crystal, space group, system, theory, remark, result
Ti2Mo3Si4, P21/c, -, DFT (LDA), doubtful: it includes the strain energy of another functional's geometry, formation energy -0.6 eV per atom
orthorhombic Ti3Sn, -, "(0 1 0) facet, d_slab = 10.4 Å", DFT-HSE06, -, electron work function 4.1 eV
ZrGeSSe3, Cmc21, -, SG4, -, hole conductivity effective mass (directional harmonic mean) 0.557 m_e
TiSn3S8, "R-3m, No. 166", "neutral Sn self-interstitial (Sn_{i}), periodic cell with 24 atoms", DFT-r2SCAN, -, max. displacement of host atoms 0.265 Å
BaBF5, Pmn21, "(100) surface, 12.4 Å film", DFT-r2SCAN, -, CBM depth below vacuum 1.0 eV
beta-Al2TiO5, -, "Fe on the Ti site (Fe_{Ti}), 1 out of 6", DFT-PBEsol, -, net μ_spin per cell 4 μB; max. atomic spin moment ms 2.938 μB
Sr2CaSnTe4, P2/m, "Pb substituting for Sn, 1 in 4", DFT-r2SCAN, -, a-axis lattice constant 8.041 Å; b 4.638 Å; unit cell dimension c 8.057 Å; average distance from the dopant site to its 6 nearest neighbors 3.271 Å; volume change per atom 0.423 %
K2HOBr, "P21/m, No. 11", "(0 1 0) facet, d_slab = 4.2 Å", DFT-HSE06, -, surface energy per unit area 0.2 J/m^2
Fe4Pt3Ni7, P4/mmm, -, DFT-r2SCAN, -, "near-Fermi-level density of states (DOS, window half-width ≈ 0.4 eV) 0.861 states/eV per atom; degree of spin polarisation around EF -58.65 %; max. atomic spin moment ms 2.976 μB"
Ga2Al6P6BiSb, "Cm, No. 8", -, SevenNet-l3i5 (machine-learned potential), -, bulk elastic modulus 63 GPa
Ga6N5Sb, "Pm, No. 6", -, DFT-r2SCAN, -, a-axis lattice constant 5.908 Å; b 3.300 Å; unit cell dimension c 8.401 Å
HfAgZn14, "Amm2, No. 38", "neutral missing Zn atom (v_{Zn}) (next to 1 Ag, 1 Hf and 12 Zn), 32-atom supercell, referenced to the pure elements", r2SCAN+D3(BJ)-ATM+SOC, doubtful: it includes the strain energy of another functional's geometry, formation energy E_f 0.8 eV